Computed values

At the Boltzmann transport with scattering in proportion to the density of states (r²SCAN's bands fitted to HSE06's, with spin-orbit coupling) level, Mg₂CdZnS₄ (space group Pmn2₁) (temperature: 600, bands: hse06, doping: 21) shows a thermoelectric power for 10²¹ holes/cm³ at 600 K assuming a relaxation time inversely proportional to the density of states of 101 μV/K.
At the Boltzmann transport with scattering in proportion to the density of states (r²SCAN's bands fitted to HSE06's, without spin-orbit coupling) level, ordered Cd₀.₈Zn₀.₂Se (space group R3m) (temperature: 600, bands: hse06, doping: 21) shows a thermoelectric power for 10²¹ holes/cm³ at 600 K assuming a relaxation time inversely proportional to the density of states of 65.9 μV/K.